HSE06 hybrid DFT predicts that tetragonal RbThTiS4 (P4/nmm) has an energy of formation of -1.82 eV per atom.